Computed values

[r2SCAN+rVV10] Ru(0001) (clean surface), MoO2Cl2 adsorbed on a full inhibitor layer of trimethoxy(propyl)silane (bound by Si(nPr)(OMe)3 → SiC6H15O3* + ½ H2; 1.9 per nm²), less one molecule per cell,, 1.57 nm² cell (remark: not checked against measurements): molecular adsorption energy, E(surface + molecule) − E(surface) − E(molecule) = -3.42 eV